First-principles data

DFT (PBEsol) predicts that the (001) surface of PdSe2 in Pa-3 (6.3 Å film) has a density of states within about 0.2 eV of the Fermi level of 0.262 states/eV per atom.
PW91 gives a (110)-oriented surface of Fe₂RhCo in P4/mmm (6.1 Å slab) a density of states within about 0.2 eV of the Fermi level of 0.677 states/eV per atom, a spin polarisation near the Fermi level of -52.45 % and a largest spin moment on one atom of 3.093 μB.
DFT (PBEsol) gives the (100) surface of LaPd2Ge2 in I4/mmm (4.3 Å film) a density of states within about 0.2 eV of the Fermi level of 0.831 states/eV per atom.
r2SCAN meta-GGA predicts that ZnAuGe₂ in Pmn2₁ has a density of states within about 0.2 eV of the Fermi level of 0.383 states/eV per atom.
DFT (PBE) gives a (001)-oriented surface of Ti₂NbN₃ in I4/mmm (12.8 Å slab) a density of states within about 0.2 eV of the Fermi level of 0.497 states/eV per atom.
r2SCAN meta-GGA predicts that the (110) surface of NbRu2Al in Fm-3m (6.6 Å film) has a density of states within about 0.2 eV of the Fermi level of 0.730 states/eV per atom.
revPBE predicts that face-centered cubic elemental silver (remark: doubtful) has a density of states within about 0.2 eV of the Fermi level of 0.254 states/eV per atom.
r2SCAN meta-GGA gives a (100)-oriented surface of LuZrSb in I4/mmm (6.4 Å slab) a density of states within about 0.2 eV of the Fermi level of 1.098 states/eV per atom.